Simulation summary

According to DFT (r2SCAN), an antimony dopant on a gallium site (Sb_Ga) in wurtzite gallium mononitride (uncharged) has a Sb displacement from the ideal lattice site of 0.11 angstrom. According to DFT (r2SCAN), an antimony dopant on a silicon site (Sb_Si) in zinc blende Ge0.5Si0.5 (ordered model, q = +1) has a Sb displacement from the ideal lattice site of 0.00 angstrom. According to DFT (r2SCAN), an antimony dopant on a zinc site (Sb_Zn) in IGZO (ZnInGaO4) (R3m) (ordered model, q = +1) has a Sb displacement from the ideal lattice site of 0.20 angstrom. According to DFT (r2SCAN), Sb on Ge's site in diamond-cubic Ge (Fd-3m) (charge +1) has a Sb displacement from the ideal lattice site of 0.01 angstrom. At the DFT (r2SCAN) level, Sb on Al's site in wurtzite AlN (P63mc) (charge -2) shows a Sb displacement from the ideal lattice site of 0.41 angstrom. According to DFT (r2SCAN), Sb on As's site in zinc-blende AlAs (F-43m) (neutral) has a Sb displacement from the ideal lattice site of 0.00 angstrom. At the DFT (r2SCAN) level, Sb on B's site in zinc-blende BP (F-43m) (charge +1, 1 unpaired electron) shows a Sb displacement from the ideal lattice site of 0.03 angstrom.